Calculated properties

Task: estimate the ωB97M-V//r2SCAN+rVV10 result for Mo(CO)6 adsorbed on a full inhibitor layer of 1,3-dimethylimidazol-2-ylidene (bound by IMe → IMe*; 0.9 per nm²) on amorphous Al2O3 with 7.2 OH per nm² (1.11 nm² cell) (remark: not checked against measurements; one patch of a glass that a learned potential made; the slab has a lower form).
Answer: energy change on adsorption of the intact molecule (negative if bound) -0.90 eV

Q: What does optB88-vdW//r2SCAN+rVV10 give for triethylaluminium adsorbed on methyl-terminated amorphous SiO2 with residual OH (2.8 Si-CH3 and 1.4 OH per nm²), a model of SiOCH (1.45 nm² cell) (remark: not checked against measurements; one patch of a glass that a learned potential made; the slab may have a lower form)?
A: The energy change on adsorption of the intact molecule (negative if bound) is -1.21 eV.

Q: What does rev-vdW-DF2//r2SCAN+rVV10 give for HfI4 adsorbed on amorphous Si3N4 with surface densities of 4.3 NH2 and 4.3 NH per nm² (1.16 nm² cell) (remark: not checked against measurements; includes a surface proton's move; one patch of a glass that a learned potential made; the slab has a lower form)?
A: The energy change on adsorption of the intact molecule (negative if bound) is -2.05 eV.

Q: What does optB88-vdW//r2SCAN+rVV10 give for tetrakis(dimethylamido)titanium adsorbed on bare W(110) (1.13 nm² cell) (remark: not checked against measurements)?
A: The energy change on adsorption of the intact molecule (negative if bound) is -3.23 eV.

Task: estimate the r2SCAN+rVV10 result for bis(ethylcyclopentadienyl)ruthenium adsorbed on a full inhibitor layer of acetic acid (bound by AcOH + OH* → C2H3O2* + H2O; 4.1 per nm²) on amorphous TiO2 surface with an OH density of 4.1 nm⁻² (1.46 nm² cell) (remark: not checked against measurements; one patch of a glass that a learned potential made).
Answer: energy change on adsorption of the intact molecule (negative if bound) -0.98 eV

Task: estimate the optB88-vdW//r2SCAN+rVV10 result for (1,3-cyclohexadiene)(p-cymene)ruthenium adsorbed on amorphous HfO2 with 6.7 OH per nm² (1.19 nm² cell) (remark: not checked against measurements; one patch of a glass that a learned potential made).
Answer: energy change on adsorption of the intact molecule (negative if bound) -1.60 eV

Task: estimate the optB88-vdW//r2SCAN+rVV10 result for Mo(CO)6 adsorbed on a full inhibitor layer of 2,2,6,6-tetramethyl-3,5-heptanedione (enol) (bound by Hthd → C11H19O2* + ½ H2; 1.3 per nm²), less one molecule per cell, on bare Mo(110) surface (1.54 nm² cell) (remark: not checked against measurements; the adsorbed molecule has taken so much charge that it has all but reacted).
Answer: energy change on adsorption of the intact molecule (negative if bound) -4.50 eV

Task: estimate the r2SCAN+rVV10 result for (cyclopentadienyl)tris(dimethylamido)hafnium adsorbed on a full inhibitor layer of iodoethane (bound by EtI → C2H4* + I* + ½ H2; 2.5 per nm²), less one molecule per cell, on bare Ru(0001) (1.57 nm² cell) (remark: not checked against measurements).
Answer: energy change on adsorption of the intact molecule (negative if bound) -2.15 eV

Q: What does rev-vdW-DF2//r2SCAN+rVV10 give for tricarbonyl(trimethylenemethane)ruthenium adsorbed on a full inhibitor layer of trimethoxy(propyl)silane (bound by Si(nPr)(OMe)3 + H* → SiC5H13O2* + CH4O; 1.8 per nm²), less one molecule per cell, on TiN(111), with a full layer of O in the places of the next N, and H on one O in three (1.62 nm² cell) (remark: not checked against measurements)?
A: The energy change on adsorption of the intact molecule (negative if bound) is -0.68 eV.

Task: estimate the optB88-vdW//r2SCAN+rVV10 result for tetraisopropoxohafnium adsorbed on a full inhibitor layer of butanethiol (bound by BuSH → C4H9S* + ½ H2; 6.1 per nm²), less one molecule per cell, on bare Cu(111) surface (1.48 nm² cell) (remark: not checked against measurements).
Answer: energy change on adsorption of the intact molecule (negative if bound) -1.26 eV